Computed values

r2SCAN gives the (10-10) surface of NiCuSb2 in P-3m1 (ending in Sb over NiCu) an E_vac − E_F of 4.59 eV.
r2SCAN predicts that the (100) surface of Ru2AlSn in Fm-3m (ending in AlSn over 2 Ru) has an E_vac − E_F of 4.43 eV.